DFT results

Calculations on the Si_Ni substitution at the CSL Σ5 (210)[001] symmetric tilt boundary in CaF2-structured NiSi2 (substituting for Ni on the boundary plane, one antisite atom per 1.30 nm²) with r2SCAN (remark: not checked against measurements) yield a bulk-to-segregation-site energy difference for the solute, substitutional in bulk NiSi2 as reference (negative = exothermic segregation) of -0.87 eV.
Calculations on an O atom (bonded to 3 Hf at 2.03 to 2.19 Å; 4.9 Å from the defect's centre; 4.1 Å into the amorphous HfO2 from the interface) at an O vacancy (charge 0; 0.3 Å into the amorphous Al2O3 from the interface) in a stack of a-HfO2/a-Al2O3 stack with HSE06 ΔSCF (remark: atoms' shifts narrowly missed their lab check; one small model of the interface) yield a core-level shift (CLS) of O 1s from its mean binding energy inside the pristine (defect-free) amorphous HfO2 of -0.44 eV.
Calculations on non-polar orthorhombic (Pbcn) HfO2 with Ga on 12.5% of the cation sites and Nb on 12.5% of the cation sites (stress-free, one quasi-random Hf24Ga4Nb4O64 cell) with r²SCAN+rVV10 yield a Bader charge of Ga (average) of 2.04 e, a Bader charge of Hf (average) of 2.73 e, a Bader charge of Nb (average) of 2.90 e and a Bader charge of O (average) of -1.33 e.
With RPBE//rev-vdW-DF2, we obtain for CHNC(CH3)NC on Ir(111) (remark: the same calculation in rev-vdW-DF2 missed its lab check) a formation energy relative to CH4(g), NH3(g) and H2(g) of 6.19 eV.
Calculations on Pt grown pseudomorphically on Zn(0001) with rev-vdW-DF2 (remark: the same calculation in r2SCAN+rVV10 missed its lab check on wetting) yield a layer 1 addition energy per atom, relative to the equilibrium bulk metal (negative: wets) of 0.05 eV, a layer 2 addition energy per atom, relative to the equilibrium bulk metal of 0.29 eV, a layer 3 addition energy per atom, relative to the equilibrium bulk metal of 0.12 eV, an energy per unit area to cover the bare substrate with one monolayer taken from the bulk metal of 0.13 J/m^2 and an energy per film atom to move the first monolayer from on top of the substrate to just below its top layer of -0.41 eV.
With RPBE on rescaled r²SCAN geometries, we obtain for H trapped at a vacancy of Sc in Al3Sc [Pm-3m] (H next to 4 Al and 1 Sc, including the vacancy's formation, H taken from H2 gas, removed Sc referred to the pure element) (remark: not checked against measurements) a solution energy without ZPE correction of 2.84 eV and a solution energy including r2SCAN zero-point energy of 2.84 eV.
With HSE06, we obtain for a Ga_Zn-Vac_Zn pair in IGZO [P2/m, no. 10] (Ga and Zn ordered in rows, charge 0, spin 1/2, about Cs symmetry, nucleus: In with 6 O at 2.12 to 2.22 Å, 2.22 Å from the atom with the most spin) (remark: this charge is never the stable one) an e²Qq/h of ¹¹⁵In of 150 MHz, an asymmetry parameter of the electric-field-gradient (EFG) tensor of 0.37, a spin-up minus spin-down electron count in the atom's Voronoi cell of -0.005 electrons, a s-orbital spin population in the atom's PAW sphere of -0.006 electrons, a net p-electron spin within the atom's projector augmented-wave sphere of -0.006 electrons and a d-projected spin magnetization within the atom's PAW sphere of 0.003 electrons.
Calculations on Nb5GaSn2 [I4/mcm, no. 140] (r2SCAN structure) with r²SCAN with spin–orbit coupling yield an average Fermi velocity of 3.48 ×10⁵ m/s.
With HSE06-D3(BJ)//r²SCAN+rVV10, we obtain for the etch step (*O)3SiF + H(g) → (*O)2SiF• + *OH (H• breaking the Si-O back bond, from the O side) on amorphous SiO2 surface with an OH density of 4.1 nm⁻² (at a site where one Si atom starts bonded to F at 1.58, O at 1.60, O at 1.61, O at 1.63 Å, 1.45 nm² cell) (remark: not checked against measurements; one patch of a glass that a learned potential made; one site of one small amorphous model; the reference surface relaxed to a lower form; the surface is metastable, as it has a lower form) a pre-reaction adsorption energy, negative for a bound state of -0.04 eV and an E(product) − E(separated reactants) of -0.27 eV.
Calculations on Mo(C6H6)2 adsorbed on a full inhibitor layer of acetic acid (bound by AcOH → C2H3O2* + ½ H2; 7.4 per nm²) on bare W(110) (1.48 nm² cell) with optB88-vdW//r²SCAN+rVV10 (remark: not checked against measurements; a structure isn't fully relaxed) yield an energy change on adsorption of the intact molecule (negative if bound) of -0.53 eV.
Calculations on AlH2I on Mo(110) with detailed balance with unit sticking on optB88-vdW//rev-vdW-DF2 (remark: the same calculation in rev-vdW-DF2 missed its lab check on binding energies; a bond is so stretched that an adsorbate may be little more than its pieces) yield a log10 of the desorption rate constant in s⁻¹ at 200 °C of -21.1, a log10 of the desorption rate constant in s⁻¹ at 300 °C of -14.5 and a log10 of the desorption rate constant in s⁻¹ at 400 °C of -10.0.
With r²SCAN+rVV10, we obtain for a free-standing (100) film of 8 cation layers cut from tetragonal (P42/nmc) HfO2 (indexed on a 3.6 × 3.6 × 5.2 Å cell, with 1 HF taken up on each face per 37 Å² cell) (remark: not checked against measurements; it may have no barrier to the lower form; sensitive to the arrangement of H; only metastable) a magnitude of the vacuum-level offset between the two faces of 0.01 eV.
Calculations on the reaction OH* + FC6H4NH2 → C6H5FN* + H2O on amorphous Al2O3 surface with an OH density of 7.2 nm⁻² (1.11 nm² cell) with ωB97M-V//r²SCAN+rVV10 (remark: not checked against measurements; one patch of a glass that a learned potential made; the slab has a lower form) yield a reaction energy with the products still adsorbed, referenced to the separated reactants of -0.38 eV, a net reaction energy with reactants and products at infinite separation of 0.11 eV, an overall energy change from isolated reactants to isolated products (with annealing of the surface) of -0.10 eV and a byproduct desorption energy, E_des of 0.48 eV.
Calculations on P6_3mc AlN (stress-free, lowest unconstrained path found for polarization reversal in 48 formula units) with HSE06 on r²SCAN+rVV10 geometries (remark: not checked against measurements) yield a ferroelectric switching energy barrier of 92.0 meV per formula unit.
With r²SCAN+rVV10, we obtain for the reaction O-[C3H9Si]* + Zr(NMe2)4 → O-Zr(NMe2)3* + [C3H9Si]NMe2 (Zr(NMe2)4 = tetrakis(dimethylamido)zirconium) at a full inhibitor layer of (dimethylamino)trimethylsilane (bound by SiMe3(NMe2) + H* → SiC3H9* + C2H7N; 3.0 per nm²) on hydroxylated monoclinic ZrO2(-111) with 4.5 bridging OH nm⁻² (1.33 nm² cell) (remark: not checked against measurements; a higher saddle may lie on the way; from a constrained structure, not a true saddle) a transition-state energy relative to the separated reactants of 2.81 eV and a surface reaction barrier starting from the adsorbed state of 3.52 eV.
Calculations on the gas-phase dissociative ionization e⁻ + nBuNH2 → nPr + CH2NH2⁺ + 2 e⁻ (parent molecule: butylamine) with r²SCAN-D4//ωB97X-D3(BJ) yield a thermodynamic energy threshold E_thr at 0 K of 9.51 eV.
Calculations on the reaction Ge2H6(g) → GeH3* + GeH3* (dissociative adsorption; the two halves go to facing atoms of two dimer rows) at whichever two nearby dimer atoms give the lowest path (bare Ge and bare Ge) on clean Si(001)-2×1, with its top layer of Ge (2.36 nm² cell) with rev-vdW-DF2//r²SCAN+rVV10 (remark: r2SCAN+rVV10 missed its lab check on barriers) yield a barrier height referenced to the adsorbed state of 0.65 eV, a transition-state energy relative to the separated reactants of 0.09 eV, an activation energy of the reverse reaction of 1.32 eV and an overall activation energy, largest rise from any state to a later one of 0.65 eV.
Calculations on the gas-phase dissociation BH2(NHMe) → BH(NHMe) + H with ωB97M-V//ωB97X-D3(BJ) (remark: not checked against measurements) yield a bond cleavage energy at 0 K of 4.57 eV.
Calculations on an isolated neutral He–Au atom pair (lowest electronic state found, classical scattering by the repulsive part of the potential, by centre-of-mass energy) with scalar-relativistic Hartree-Fock (remark: not checked against measurements) yield a momentum-transfer cross section at 100 eV of 1.74 Å², a momentum-transfer cross section at 300 eV of 0.930 Å², a momentum-transfer cross section at 1000 eV of 0.408 Å² and a momentum-transfer cross section at 3000 eV of 0.163 Å².
Calculations on the gas-phase dissociative ionization e⁻ + TiCl2(OMe)2 → TiCl2(OMe) + OCH3⁺ (rearranged) + 2 e⁻ with B2GP-PLYP-D3(BJ)//ωB97X-D3(BJ) (remark: not checked against measurements) yield a thermodynamic energy threshold E_thr at 0 K of 11.36 eV.
Calculations on an In atom (bonded to 5 O; 3.91 Å from the defect) at an O vacancy holding one H (charge +1; as H on metal; the missing O was bonded to 2 In and 2 Zn; nearest metals Zn at 1.9 Å, In at 2.0 Å, In at 2.2 Å, Zn at 2.4 Å and Zn at 3.0 Å) in amorphous In-Ga-Zn-O (In:Ga:Zn = 5:1:6) with r2SCAN (remark: such values missed their lab check, which had only other elements; a learned potential made the glass) yield a nuclear quadrupole interaction constant C_Q(¹¹⁵In) of -317 MHz and an EFG tensor asymmetry of 0.58.
Calculations on one NH3 molecule in methylated silica glass (SiCOH) with three Si atoms for every two methyl groups (simulation cell Si27C18O45H54) (at one cell's lowest site, centred 1.19 Å from the nearest atom of the undisturbed glass, closest contact H to H 2.44 Å) with PBE0-D3(BJ) on r²SCAN+rVV10 geometries (remark: not checked against measurements; the glass is a bond-switching model) yield a solution energy (relative to the free gas, negative if bound) of -0.38 eV.
With ωB97M-V/SMD//B3LYP-D4 with 12 explicit outer waters and a learned potential's vibrations, we obtain for the aqueous conversion of [Co(C6H5O7)(OH)(H2O)2]²⁻ (octahedral, quartet, ligand bound by 1 alcohol OH and 2 carboxyl O, protonated at coordinated alcohol O) to [Co(C6H5O7)(OH)(H2O)]²⁻ (trigonal bipyramidal, quartet, ligand bound by 1 alcohol OH and 2 carboxyl O, protonated at coordinated alcohol O) (balanced by liquid water; ligand, in any protonation state: citrate) (remark: not checked against measurements; unsure by about 10 kJ/mol) a change in standard Gibbs free energy at 25 °C of 3.0 kJ mol⁻¹.
Calculations on the reaction N2(g) → N2* (addition to dangling bonds; one N atom bonds to each site) at two neighbouring top atoms (bare C and bare C) on 4H-SiC(000-1) with all other sites capped by H (0.98 nm² cell) with HSE06-D3(BJ)//r²SCAN+rVV10 (remark: r2SCAN+rVV10 missed its lab check on barriers; a spin crossing wasn't calculated; its electronic state is in doubt) yield a barrier height referenced to the adsorbed state of 0.72 eV, a transition-state energy relative to the separated reactants of 0.57 eV, a reverse barrier relative to an intermediate state of 0.75 eV and an overall activation energy, largest rise from any state to a later one of 0.72 eV.
Calculations on an isolated pair of neutral Na and La atoms (lowest electronic state found, relative to the separate atoms) with scalar-relativistic Hartree-Fock (remark: not checked against measurements) yield an interaction energy at a separation of 1.1 Å of 76.23 eV, an interaction energy at a separation of 1.2 Å of 55.14 eV, an interaction energy at a separation of 1.3 Å of 40.62 eV, an interaction energy at a separation of 1.4 Å of 30.03 eV, an interaction energy at a separation of 1.5 Å of 21.95 eV and an interaction energy at a separation of 1.6 Å of 15.96 eV.
Calculations on scandium-doped wurtzite AlN, 33.3% of cation sites, column-ordered along the c direction (stress-free, Al32Sc16N48 cell) with r²SCAN+rVV10 yield an effective CN of Al of 4.0, an average bond length of Al of 1.904 angstrom, an effective CN of Sc of 4.0, an average bond length of Sc of 2.077 angstrom, an effective CN of N of 3.8 and an average bond length of N of 1.944 angstrom.
Calculations on a C atom (bonded to 3 H and C; C-C 1.49 Å) of gaseous acetylacetone (enol) (Hacac) (isolated molecule) with r²SCAN+rVV10 yield a C-H bond distance of 1.09 angstrom.
With PW6B95-D3(BJ)//ωB97X-D3(BJ), we obtain for the oxidative addition RhCl3(g) + SiH4(g) → RhH(SiH3)Cl3(g) (remark: the same calculation in ωB97M-V missed its lab check on activation energies; a ground state's spin is unsure) a singlet TS enthalpy at 298 K with respect to the isolated reactants (step 1 of 2) of -49.4 kJ mol⁻¹.
With RPBE, we obtain for oxygen adatom on a clean cobalt (0001) surface (coverage 1.19 per nm²) a shortest O(adsorbate)-Co(surface) bond length of 1.87 angstrom.
With RPBE//rev-vdW-DF2, we obtain for the elementary step SiF2I2* + * → SiF2I* + I* on C54-TiSi2(111) with Si termination a transition-state level on the energy profile, with the gas-phase reactant as zero of 0.60 eV.
With rev-vdW-DF2//r²SCAN+rVV10, we obtain for the reaction Si* + F* + SiH4(g) → SiH* + SiH3F(g) at a top Si atom (originally bonded to 3 N and 1 F) on β-Si3N4(0001) with 6.0 F and 6.0 NH per nm² (1.50 nm² cell) (remark: not checked against measurements) a ΔE of ligand uptake of 0.34 eV.
Calculations on a shorted capacitor of polar (Pca21) Hf0.5Zr0.5O2 (001) between Mo(110) electrodes (8 cation planes thick, ordered alloy, bcc Mo strained to fit the film, abrupt single-domain model, polarization counted from cubic fluorite, with 1/6 O added for each outermost cation at its top interface, at the bottom electrode) with RPBE on r²SCAN+rVV10 geometries (remark: the same calculation in r2SCAN+rVV10 missed its lab check; includes any change in the interface's bonding) yield a ΔφBn on switching P from pointing toward the electrode to pointing away from it of 0.11 eV.